Calculated properties

1. baddeleyite-type HfO2, Ba substitutional on Hf adjacent to an Al substitutional on Hf: HSE (remark: the host may rearrange around Al_Hf–Ba_Hf(-1)) metastable transition level ε(-2/-1) measured from the VBM 2.31 eV, metastable transition level ε(-2/-1) measured down from the CBM 3.37 eV